Computed values

ScCuCaTeS2 (Cmcm); r²SCAN; density-of-states mass of conduction electrons 1.5 m_e; effective density of states in the conduction band at 300 K 4.7e+19 per cm³; energy separation between the two lowest conduction bands 0.13 eV; mh* 0.43 m_e; hole DOS effective mass 1.0 m_e; effective density of states in the valence band at 300 K 2.5e+19 per cm³
SnAuYTe3 (Pnma); r2SCAN+rVV10; density-of-states mass of conduction electrons 1.8 m_e; effective density of states in the conduction band at 300 K 6.2e+19 per cm³; energy separation between the two lowest conduction bands 0.00 eV; mh* 0.30 m_e; hole DOS effective mass 0.71 m_e; effective density of states in the valence band at 300 K 1.5e+19 per cm³
Rb4Ta2S11 (Pca21); r2SCAN+rVV10; density-of-states mass of conduction electrons 2.9 m_e; effective density of states in the conduction band at 300 K 1.3e+20 per cm³; energy separation between the two lowest conduction bands 0.00 eV; mh* 9.5 m_e; hole DOS effective mass 8.2 m_e; effective density of states in the valence band at 300 K 5.9e+20 per cm³
Mn3K2Cl8 (C2/m); r2SCAN+U+rVV10; density-of-states mass of conduction electrons 6.5 m_e; effective density of states in the conduction band at 300 K 4.1e+20 per cm³; energy difference from the first conduction band to the next with the same spin 0.02 eV; mh* 14 m_e; hole DOS effective mass 8.5 m_e; effective density of states in the valence band at 300 K 6.2e+20 per cm³
cubic antiperovskite Sr3PN; r2SCAN+rVV10; density-of-states mass of conduction electrons 0.60 m_e; effective density of states in the conduction band at 300 K 1.2e+19 per cm³; energy separation between the two lowest conduction bands 0.00 eV; mh* 0.54 m_e; hole DOS effective mass 1.0 m_e; effective density of states in the valence band at 300 K 2.6e+19 per cm³
WCoZn2O6 (R3); r2SCAN+U; density-of-states mass of conduction electrons 5.0 m_e; effective density of states in the conduction band at 300 K 2.8e+20 per cm³; energy difference from the first conduction band to the next with the same spin 0.08 eV; mh* 3.8 m_e; hole DOS effective mass 7.0 m_e; effective density of states in the valence band at 300 K 4.6e+20 per cm³
Rb3Ac3NpS8 (R-3m); r2SCAN+rVV10; density-of-states mass of conduction electrons 7.3 m_e; effective density of states in the conduction band at 300 K 4.9e+20 per cm³; energy difference from the first conduction band to the next with the same spin 0.02 eV; exchange splitting between the conduction band minima of the two spin channels 0.72 eV; mh* 2.2 m_e; hole DOS effective mass 1.4 m_e
V3GaCoSe8 (R3m); r²SCAN; density-of-states mass of conduction electrons 18 m_e; effective density of states in the conduction band at 300 K 1.9e+21 per cm³; energy difference from the first conduction band to the next with the same spin 0.06 eV; mh* 2.1 m_e; hole DOS effective mass 6.6 m_e; effective density of states in the valence band at 300 K 4.2e+20 per cm³
Y2NiTiO6 (R3); r2SCAN+U; density-of-states mass of conduction electrons 13 m_e; effective density of states in the conduction band at 300 K 1.2e+21 per cm³; energy difference from the first conduction band to the next with the same spin 0.00 eV; mh* 7.9 m_e; hole DOS effective mass 16 m_e; effective density of states in the valence band at 300 K 1.6e+21 per cm³
K5FrF6 (C2/m); r²SCAN; density-of-states mass of conduction electrons 0.49 m_e; effective density of states in the conduction band at 300 K 8.6e+18 per cm³; energy separation between the two lowest conduction bands 1.96 eV; mh* 23 m_e; hole DOS effective mass 37 m_e; effective density of states in the valence band at 300 K 5.7e+21 per cm³
zirconium dioxide (P4/n); r²SCAN; density-of-states mass of conduction electrons 1.7 m_e; effective density of states in the conduction band at 300 K 5.3e+19 per cm³; energy separation between the two lowest conduction bands 0.02 eV; mh* 2.4 m_e; hole DOS effective mass 5.5 m_e; effective density of states in the valence band at 300 K 3.3e+20 per cm³
Fe4O21As3 (Cmm2); r2SCAN+U; density-of-states mass of conduction electrons 12 m_e; effective density of states in the conduction band at 300 K 9.9e+20 per cm³; energy difference from the first conduction band to the next with the same spin 0.35 eV; hole DOS effective mass 24 m_e; effective density of states in the valence band at 300 K 2.9e+21 per cm³; energy separation to the next valence band of the same spin 0.00 eV
Rb2KAlP2 (Ibam); r2SCAN+rVV10; density-of-states mass of conduction electrons 0.25 m_e; effective density of states in the conduction band at 300 K 3.1e+18 per cm³; energy separation between the two lowest conduction bands 0.87 eV; mh* 1.2 m_e; hole DOS effective mass 1.9 m_e; effective density of states in the valence band at 300 K 6.6e+19 per cm³
TlNa5F8 (I-4); r²SCAN; density-of-states mass of conduction electrons 0.80 m_e; effective density of states in the conduction band at 300 K 1.8e+19 per cm³; energy offset between the first and second valence bands 0.00 eV
ZrGa2I6 (R-3); r2SCAN+rVV10; density-of-states mass of conduction electrons 11 m_e; effective density of states in the conduction band at 300 K 8.9e+20 per cm³; energy separation between the two lowest conduction bands 0.00 eV; mh* 0.52 m_e; hole DOS effective mass 0.68 m_e; effective density of states in the valence band at 300 K 1.4e+19 per cm³
ZrLa3K3Se8 (R-3m); r2SCAN+rVV10; density-of-states mass of conduction electrons 0.88 m_e; effective density of states in the conduction band at 300 K 2.1e+19 per cm³; energy separation between the two lowest conduction bands 0.23 eV; mh* 1.1 m_e; hole DOS effective mass 2.2 m_e; effective density of states in the valence band at 300 K 8.2e+19 per cm³
DyNaS2 (R-3m); r²SCAN; density-of-states mass of conduction electrons 1.4 m_e; effective density of states in the conduction band at 300 K 4.1e+19 per cm³; energy separation between the two lowest conduction bands 2.78 eV; mh* 1.0 m_e; hole DOS effective mass 2.0 m_e; effective density of states in the valence band at 300 K 7.3e+19 per cm³
MnLaBaTe4 (P21/m); r2SCAN+rVV10; density-of-states mass of conduction electrons 2.3 m_e; effective density of states in the conduction band at 300 K 8.7e+19 per cm³; energy difference from the first conduction band to the next with the same spin 0.00 eV; mh* 0.13 m_e; hole DOS effective mass 2.2 m_e; effective density of states in the valence band at 300 K 8.2e+19 per cm³
Pu3TlK2O12 (R-3m); r²SCAN; density-of-states mass of conduction electrons 3.3 m_e; effective density of states in the conduction band at 300 K 1.5e+20 per cm³; energy difference from the first conduction band to the next with the same spin 0.23 eV; exchange splitting between the conduction band minima of the two spin channels 0.07 eV; mh* 3.5 m_e; hole DOS effective mass 2.4 m_e
LaPbLiSe3 (P21/m); r2SCAN+rVV10; density-of-states mass of conduction electrons 2.0 m_e; effective density of states in the conduction band at 300 K 7e+19 per cm³; energy separation between the two lowest conduction bands 0.16 eV; mh* 0.57 m_e; hole DOS effective mass 0.98 m_e; effective density of states in the valence band at 300 K 2.4e+19 per cm³
PdPbKF6 (Imma); r²SCAN; density-of-states mass of conduction electrons 3.8 m_e; effective density of states in the conduction band at 300 K 1.9e+20 per cm³; energy difference from the first conduction band to the next with the same spin 0.03 eV; mh* 2.2 m_e; hole DOS effective mass 3.2 m_e; effective density of states in the valence band at 300 K 1.4e+20 per cm³
NbCs2SeBr5 (I4mm); r2SCAN+rVV10; density-of-states mass of conduction electrons 2.4 m_e; effective density of states in the conduction band at 300 K 9.6e+19 per cm³; energy separation between the two lowest conduction bands 0.60 eV; mh* 1.6 m_e; hole DOS effective mass 4.4 m_e; effective density of states in the valence band at 300 K 2.3e+20 per cm³
AlYBa2Te5 (Cmc21); r2SCAN+rVV10; density-of-states mass of conduction electrons 0.62 m_e; effective density of states in the conduction band at 300 K 1.2e+19 per cm³; energy separation between the two lowest conduction bands 0.06 eV; mh* 0.67 m_e; hole DOS effective mass 0.86 m_e; effective density of states in the valence band at 300 K 2e+19 per cm³
ScCe3Tl4S8 (R-3m); r2SCAN+rVV10; density-of-states mass of conduction electrons 1.9 m_e; effective density of states in the conduction band at 300 K 6.4e+19 per cm³; energy difference from the first conduction band to the next with the same spin 0.02 eV; exchange splitting between the conduction band minima of the two spin channels 0.11 eV; hole DOS effective mass 18 m_e; effective density of states in the valence band at 300 K 2e+21 per cm³
MgMnTeO6 (P312); r2SCAN+U; density-of-states mass of conduction electrons 4.4 m_e; effective density of states in the conduction band at 300 K 2.3e+20 per cm³; energy difference from the first conduction band to the next with the same spin 0.08 eV; mh* 2.5 m_e; hole DOS effective mass 2.6 m_e; effective density of states in the valence band at 300 K 1.1e+20 per cm³
Na2CeSb2S6 (C2/m); r2SCAN+rVV10; density-of-states mass of conduction electrons 36 m_e; effective density of states in the conduction band at 300 K 5.5e+21 per cm³; energy separation between the two lowest conduction bands 0.07 eV; mh* 0.99 m_e; hole DOS effective mass 3.1 m_e; effective density of states in the valence band at 300 K 1.4e+20 per cm³
Rb2TiP2O8 (P-3); r²SCAN; density-of-states mass of conduction electrons 9.3 m_e; effective density of states in the conduction band at 300 K 7.1e+20 per cm³; energy separation between the two lowest conduction bands 0.03 eV; mh* 15 m_e; hole DOS effective mass 22 m_e; effective density of states in the valence band at 300 K 2.5e+21 per cm³
GaCsSbH (P3m1); r2SCAN+rVV10; density-of-states mass of conduction electrons 0.13 m_e; effective density of states in the conduction band at 300 K 1.2e+18 per cm³; energy separation between the two lowest conduction bands 2.01 eV; mh* 0.41 m_e; hole DOS effective mass 1.4 m_e; effective density of states in the valence band at 300 K 4e+19 per cm³
PuRbS4 (P4/nbm); r²SCAN; density-of-states mass of conduction electrons 4.2 m_e; effective density of states in the conduction band at 300 K 2.1e+20 per cm³; energy difference from the first conduction band to the next with the same spin 0.05 eV; exchange splitting between the conduction band minima of the two spin channels 0.90 eV; mh* 4.8 m_e; hole DOS effective mass 7.6 m_e
PbTlPO4 (P21/m); r2SCAN+rVV10; density-of-states mass of conduction electrons 0.87 m_e; effective density of states in the conduction band at 300 K 2e+19 per cm³; energy separation between the two lowest conduction bands 0.00 eV; mh* 1.8 m_e; hole DOS effective mass 3.0 m_e; effective density of states in the valence band at 300 K 1.3e+20 per cm³
Ba3V2Se3S4 (P63); r2SCAN+rVV10; density-of-states mass of conduction electrons 5.3 m_e; effective density of states in the conduction band at 300 K 3e+20 per cm³; energy difference from the first conduction band to the next with the same spin 0.13 eV; exchange splitting between the conduction band minima of the two spin channels 0.29 eV; mh* 1.8 m_e; hole DOS effective mass 3.8 m_e
InGa2PaBr8 (P2/m); r2SCAN+rVV10; density-of-states mass of conduction electrons 27 m_e; effective density of states in the conduction band at 300 K 3.5e+21 per cm³; energy separation between the two lowest conduction bands 0.17 eV; mh* 1.9 m_e; in-plane hole mass 1.9 m_e; hole DOS effective mass 2.2 m_e